We ran r2SCAN+rVV10 on monoclinic Rb2PuI4Br2 (#12) and found that its enthalpy of formation is -1.56 eV per atom.
We ran r²SCAN on PaPuS3 (Pnma) and found that its enthalpy of formation is -2.06 eV per atom.
When tetragonal TiCo2Au (#123) is calculated with r²SCAN, the enthalpy of formation is -0.17 eV per atom.
We ran r2SCAN+rVV10 on Y2SbAs (R-3m) and found that its enthalpy of formation is -1.60 eV per atom.
We ran r²SCAN on monoclinic BaWO3(SeO3) (#14) and found that its enthalpy of formation is -2.18 eV per atom.
We ran r²SCAN on orthorhombic RaCa2(CO3)2F2 (#63) and found that its enthalpy of formation is -2.84 eV per atom.
When orthorhombic BaSr2MnS4 (#63) is calculated with r2SCAN+rVV10, the enthalpy of formation is -2.12 eV per atom.
We ran r2SCAN+rVV10 on SrAuNpTe3 (Cmcm) and found that its enthalpy of formation is -1.26 eV per atom.
When Dy2Mn3Si5 (P4/mnc) is calculated with r²SCAN, the enthalpy of formation is -0.60 eV per atom.
When tetragonal Hf2Pd2Ag2InAl (#115) is calculated with r²SCAN, the enthalpy of formation is -0.45 eV per atom.
We ran r2SCAN+rVV10 on Ba2YSe3 (C2/m) and found that its enthalpy of formation is -2.24 eV per atom.
We ran r²SCAN on Ta2BC (Cmcm) and found that its enthalpy of formation is -0.74 eV per atom.